Simulation summary

crystal & method & remark & interface distance d$_{int}$ [Å] \\
\hline
HfO$_{2}$(001) (baddeleyite structure)/NiAl(110) interface & r2SCAN+rVV10 & - & 1.76 \\
Os(0001) on SnO2(100) (rutile structure) & r2SCAN+rVV10 & the interface didn't stay intact & 1.21 \\
HfC(110) (rock salt type)/Sn(100) interface & r2SCAN+rVV10 & - & 2.27 \\
Si$_{2}$N$_{2}$O(010) (sinoite type)/Pd(111) interface & r2SCAN+rVV10 & - & 1.76 \\
LiF(001) (rock salt type)/TiAl(101) interface & r2SCAN+rVV10 & - & 2.32 \\
SrO-ended SrTiO$_{3}$(001) (cubic perovskite type)/Ni(111) interface & r2SCAN+rVV10 & - & 2.37 \\
Ag(111) on ZrO2(210) (polar orthorhombic hafnia structure) & r2SCAN+rVV10 & - & 2.12 \\
In$_{2}$O$_{3}$(01$\bar{1}$2) (corundum structure)/Pt(111) interface & r2SCAN+rVV10 & - & 2.11 \\
KTaO$_{3}$(110) (cubic perovskite type)/Ni(111) interface & r2SCAN+rVV10 & - & 1.44 \\
SiC(10$\bar{1}$0) (4H structure)/Na(110) interface & r2SCAN+rVV10 & - & 1.57 \\
Y$_{2}$Si$_{2}$O$_{7}$(110) (thortveitite type)/In(101) interface & r2SCAN+rVV10 & - & 2.56 \\
ZrO$_{2}$(210) (polar orthorhombic hafnia structure)/Cr(110) interface & r2SCAN+rVV10 & - & 1.49 \\
MgWO$_{4}$($\bar{1}$11) (wolframite type)/In(101) interface & r2SCAN+rVV10 & - & 2.05 \\
C(111) (diamond structure)/Sr(111) interface & r2SCAN+rVV10 & - & 2.22 \\
Os(0001) on SrO(110) (rock salt structure) & r2SCAN+rVV10 & - & 2.27 \\
Sr$_{2}$TiO$_{4}$(001) (K2NiF4 type)/CuPd(110) interface & r2SCAN+rVV10 & - & 2.40 \\
Cr(110) on LaOBr(001) (matlockite structure) & r2SCAN+rVV10 & - & 2.30 \\
ZnO(10$\bar{1}$0) (wurtzite type)/Os(0001) interface & r2SCAN+rVV10 & - & 2.20 \\
Pd$_{2}$Si(11$\bar{2}$1) (Fe2P type)/Pd(111) interface & r2SCAN+rVV10 & - & 1.81 \\
LiTaO$_{3}$(10$\bar{1}$0) (lithium niobate type)/Pb(001) interface & r2SCAN+rVV10 & - & 2.62 \\
Ni(111) on Ti2N(111) (anti-rutile structure) & r2SCAN+rVV10 & - & 1.98 \\
TaSi$_{2}$(11$\bar{2}$1) (C40 type)/Mo(110) interface & r2SCAN+rVV10 & - & 1.86 \\
SiO$_{2}$(110) (rutile structure)/Pt$_{3}$Sn(111) interface & r2SCAN+rVV10 & - & 2.18 \\
Ir(111) on YF3(010) (β-YF3 structure) & r2SCAN+rVV10 & - & 2.78 \\